DFT results

Within DFT-LDA, the (100) surface of Ca4PSbO [I4mm] (4.5 Å film) is found to have a surface energy of 0.90 J/m2.

Within r²SCAN, a (100)-oriented Mn₂P₂PtRu surface [Pmn2₁, orthorhombic] (5.4 Å film) (remark: doubtful: it includes the strain energy of another functional's geometry) is found to have a surface energy of 1.56 J/m2.

The (11-20) surface of GaAlP2 [P3m1] (11.5 Å film) was studied in DFT-LDA (remark: doubtful: it includes the strain energy of another functional's geometry), where its surface energy equals 0.99 J/m2.

Within GGA-PBE, a (100)-oriented LaO₈Si₂Ta surface [I4̄m2, tetragonal] (10.3 Å film) (remark: doubtful: it includes the strain energy of another functional's geometry) is found to have a surface energy of 0.34 J/m2.

a (110)-oriented AlN surface [F4̄3m, cubic] (7.7 Å film) was studied in r²SCAN (remark: doubtful: it includes the strain energy of another functional's geometry), where its surface energy equals 2.54 J/m2.

a (100)-oriented Pb₂Ru surface [P4₂/mnm, tetragonal] (6.7 Å film) was studied in GGA-PBEsol, where its surface energy equals 0.91 J/m2.

Within GGA-PBE, a (100)-oriented C54 Ge₂Ti surface (4.9 Å film) (remark: doubtful: it includes the strain energy of another functional's geometry) is found to have a surface energy of 0.98 J/m2.

a (110)-oriented CaCd₂La surface [Fm3̄m, cubic] (5.4 Å film) was studied in GGA-PBEsol, where its surface energy equals 0.78 J/m2.

The (110) surface of antifluorite Be2B [Fm-3m] (9.7 Å film) was studied in PET-OMat-S (machine-learned potential), where its surface energy equals 1.93 J/m2.

Within PET-OMat-S (machine-learned potential), the (111) surface of CdH2 [Fm-3m] (8.8 Å film) is found to have a surface energy of 0.10 J/m2.

Within PET-OMat-S (machine-learned potential), the (001) surface of IrO2 [P42/mnm] (4.7 Å film) is found to have a surface energy of 2.46 J/m2.

The (010) surface of WNbO4 [Cmmm] (3.5 Å film) was studied in GGA-PBE, where its surface energy equals 1.15 J/m2.

Within GGA-PBEsol, a (100)-oriented AlAs₃Ga₂ surface [Imm2, orthorhombic] (4.0 Å film) is found to have a surface energy of 0.60 J/m2.

Within r2SCAN+D3(BJ), the (0001) surface of β-Si3N4 [P63/m] (7.3 Å film) is found to have a surface energy of 3.27 J/m2. Experiment gives Si3N4 (phase not stated) a mean surface energy of 1.8 J/m² (powder, clean, not oxidised).

Within CHGNet 0.3.0 (machine-learned potential), a (001)-oriented Pt surface [Fm3̄m, cubic] (7.8 Å film) is found to have a surface energy of 1.28 J/m2. As measured, Pt (Fm-3m) has a mean surface energy of 2.28 J/m² (polycrystal).

a (110)-oriented α-cristobalite GaO₄P surface (9.7 Å film) was studied in DFT-LDA, where its surface energy equals 0.96 J/m2.

Within DFT-LDA, a (111)-oriented NaTl-type LiZn surface (10.5 Å film) (remark: doubtful: it includes the strain energy of another functional's geometry) is found to have a surface energy of 0.82 J/m2.

Within GGA-PBE, the (110) surface of Fe2CoNiB2 [Fmm2] (3.6 Å film) is found to have a surface energy of 2.33 J/m2.

The (11-20) surface of InGa2Al2Sb5 [R3m] (4.5 Å film) was studied in DFT-LDA (remark: doubtful: it includes the strain energy of another functional's geometry), where its surface energy equals 0.52 J/m2.

a (112̄0)-oriented IrRu surface [R3̄m, rhombohedral] (6.7 Å film) was studied in PET-MAD-S 1.6 (machine-learned potential), where its surface energy equals 3.10 J/m2.

Within GGA-PBE, a (010)-oriented Al₃As₃Ga₂Sb₂ surface [Cm, monoclinic] (8.4 Å film) is found to have a surface energy of 0.55 J/m2.

Within r²SCAN, a (001)-oriented rutile O₂V surface [P4₂/mnm, tetragonal] (5.6 Å film) (remark: doubtful: it includes the strain energy of another functional's geometry) is found to have a surface energy of 1.26 J/m2.

a (110)-oriented Pb₃S₂Se surface [I4/mmm, tetragonal] (9.0 Å film) was studied in DFT-LDA (remark: doubtful: it includes the strain energy of another functional's geometry), where its surface energy equals 0.39 J/m2.

Within PET-OMAD-S (machine-learned potential), the (100) surface of Si3C2Ge [I-4m2] (9.7 Å film) is found to have a surface energy of 1.30 J/m2.